| compound | symmetry | case | functional | carbon–nitrogen bond distance in the defect center [Å] |
|---|---|---|---|---|
| monoclinic ZrO2 | P21/c | C on O's site next to N on O's site, charge +1, at a 3-fold site of O, C1 symmetry | PBEsol at r²SCAN's lattice | 1.279 |